Calculated properties

Calculations on an ultrathin sheet of SnSeTe with r2SCAN yield a frequency of the lowest Γ-point optical mode (negative values denote imaginary frequencies) of 86.69 cm-1.